Simulation summary

Formula & System & Theory & Remark & Result \\
\hline
Ni(C$_2$H$_5$)Cl* + H* → NiCl* + C$_2$H$_6$* step on the (111) surface of Ni & - & rev-vdW-DF2 & the saddle is only one stage's, and another may be higher; DFT didn't follow the whole path & stretched Ni-C bond length in the TS geometry (bond breaking) 2.00 angstrom; C···H distance in the TS geometry (bond making) 1.61 angstrom; transition-state imaginary-mode wavenumber with immobile slab atoms, sign dropped 449 cm⁻¹; net Bader charge of the adsorbate at the transition state -0.21 e; ZPE difference between transition state and initial state 0.02 eV \\
decomposition of Ni(CO)$_4$* to Ni(CO)$_3$* + CO* on the (110) face of NiAl terminated by both aluminum and nickel and carrying 12.8 Al adatoms per square nanometer & 0.94 nm² cell & rev-vdW-DF2 & the saddle has no imaginary mode on a rigid slab; the surface itself rearranges & stretched Ni-C bond length in the TS geometry (bond breaking) 2.85 angstrom; ZPE difference between transition state and initial state -0.01 eV \\
surface decomposition of Ni(CH$_2$CHCH$_2$)* to Ni* + CH$_2$CHCH$_2$* on the mixed Ni/Si termination of NiSi(111) & - & rev-vdW-DF2 & the saddle has no imaginary mode on a rigid slab & stretched Ni-C bond length in the TS geometry (bond breaking) 3.09 angstrom; net Bader charge of the adsorbate at the transition state -1.11 e; ZPE difference between transition state and initial state 0.00 eV \\